Calculated properties

formula  space group  case  method  result
Bi2 Cd3 Pr1  P-3m1  -  MACE-MPA-0 (machine-learned potential)  formation energy per atom -0.26 eV atom⁻¹
As5 Ga6 P1  Cm  -3% biaxial strain in the (010) plane  DFT (PBEsol)  strain energy 20.71 meV atom⁻¹; mean biaxial stress (tension positive) -4.977 GPa
Co1 Fe6 Ni1 Pt2  P4mm  -  DFT (PBEsol)  formation energy per atom -0.06 eV atom⁻¹
chalcopyrite-type CuPN<sub>2</sub>  -  -2.4% uniaxial strain along [001]  mTASK  median optical transition energy E<sub>med</sub> 9.565 eV
CrHfF6  R-3  -  DFT (PBEsol)  density of states N(E) averaged over approximately E<sub>F</sub> ± 0.2 eV 0.528 states/eV per atom; spin polarisation in the vicinity of the Fermi level 100 %; largest atomic spin magnetic moment 3.415 Bohr magnetons
Ge3 O4  Pbam  -  DFT (PBEsol)  V/N 12.9 A^3/atom
In1 O3 Sn1  P-31m  -  hybrid DFT (HSE06)  formation energy per atom -1.47 eV atom⁻¹
Ca1 P1 Pd1  P6<sub>3</sub>/mmc  +2% biaxial strain in the (10-10) plane, other dimensions held  DFT (PBEsol)  density of states N(E) averaged over approximately E<sub>F</sub> ± 0.2 eV 0.617 states/eV per atom; strain energy 8.862 meV atom⁻¹; mean biaxial stress (tension positive) 3.515 GPa
Tl3V2CrO6  C2/m  -  PBE+U  magnetization M 0.57 μB/atom
Cd4ZnS5  R3m  +2.4% biaxial strain in the (0001) plane, other dimensions held  DFT (PBEsol)  electron band mass 0.11 m_e
Ga2 In1 La3 Rh2  Amm2  -  PET-OMAD-S (machine-learned potential)  V/N 23.3 A^3/atom
C1 Co2 Sn2 Y2  C2/m  -  PET-OMat-S (machine-learned potential)  V/N 18.7 A^3/atom